Simulation summary

With SOGGA, we obtain for ThCr2Si2-type SmCo2Si2(1 0 1) (film thickness 7.2 Å) a work function of 4.56 eV.